Calculated properties

Task: estimate the DFT (PBEsol) result for LaYAl2O6 (No. 121).
Answer: electron effective mass 0.63 m_e

Task: estimate the DFT (PBE) result for Ta3VS10 (No. 81) (remark: doubtful: it relaxed to a cell whose proportions differ from the given one's by over 8%).
Answer: electron effective mass 1.04 m_e

Task: estimate the GLLB-SC result for TiSiC2 (No. 156) (under biaxial strain of -2.4% in the (0001) plane) (remark: doubtful).
Answer: electron effective mass 0.46 m_e

Task: estimate the PBE+D3(BJ) result for Al4Te2SeS (P3m1).
Answer: electron effective mass 0.59 m_e